1. TiLi$_{2}$N$_{2}$ (No. 164), +2.4% strain along the [1$\bar{1}$00] axis, no transverse cell relaxation: LDA+U lowest optical phonon at the zone centre (negative if imaginary) 177.2 cm⁻¹, mean electronic relative permittivity 8.589, long-wavelength refractive index (mean over directions) 2.931
2. Sn$_{4}$AuPd (No. 123): HSE lowest optical phonon at the zone centre (negative if imaginary) 32.56 cm⁻¹
3. Zr$_{4}$CN$_{3}$ (No. 221): r²SCAN lowest optical phonon at the zone centre (negative if imaginary) 205.9 cm⁻¹
4. layered perovskite Nb$_{2}$Sr$_{2}$O$_{7}$ (No. 36): SevenNet-0 (machine-learned potential) lowest optical phonon at the zone centre (negative if imaginary) 39.59 cm⁻¹